DFT results

At the transition-state theory on rev-vdW-DF2//r2SCAN+rVV10 level, the etch step (*Si)2(*SiCl)SiCl + HCl(g) → (*Si)(*SiCl)SiCl2 + *SiH (HCl breaking the Si-Si back bond; biaxially strained by +2%) on Si(100)-(2×1), with one Cl on each dimer atom (1.23 nm² cell) (remark: r2SCAN+rVV10 missed its lab check on barriers) shows a log10 of the reaction rate per free site in s⁻¹ from the gas phase at 1 Torr and 25 °C of -16.9, a log10 of the reaction rate per free site in s⁻¹ from the gas phase at 1 Torr and 250 °C of -8.5, a log10 of the reaction rate per free site in s⁻¹ from the gas phase at 1 Torr and 600 °C of -3.9, a decadic logarithm of the barrier-crossing rate constant in s⁻¹ from the adsorbed state at 25 °C of -11.0 and a decadic logarithm of the barrier-crossing rate constant in s⁻¹ from the adsorbed state at 250 °C of -1.8.